Simulation summary

Mo3Ti in Immm, no. 71
functional: r²SCAN
worst-axis ρ0λ: 11.5 ×10⁻¹⁶ Ω m²

Sc2Rh5InSi2 in P4/mbm
functional: r²SCAN
worst-axis ρ0λ: 77.5 ×10⁻¹⁶ Ω m²

Cd3La4Tl in R-3m, no. 166
functional: r²SCAN
worst-axis ρ0λ: 21.5 ×10⁻¹⁶ Ω m²
charge-current spin polarization Pj: -15 %

Bi2Pd9Sn in P4/mmm, no. 123
functional: r²SCAN
worst-axis ρ0λ: 24.2 ×10⁻¹⁶ Ω m²